First-principles data

HSE06 with independent particles, at long wavelengths predicts that NaLaPt2O6 in P21/m has a Δn(ω→0) (IPA on HSE06 bands) of 0.171 and a n(0) (HSE06, IPA) of 2.37. HSE06 with independent particles, at long wavelengths predicts that CuAl2AsSe2 in I-4m2 has a Δn(ω→0) (IPA on HSE06 bands) of 0.027 and a n(0) (HSE06, IPA) of 2.56. HSE06 with independent particles, at long wavelengths gives SrLaO2(O2) in Cm a Δn(ω→0) (IPA on HSE06 bands) of 0.134 and a n(0) (HSE06, IPA) of 1.84.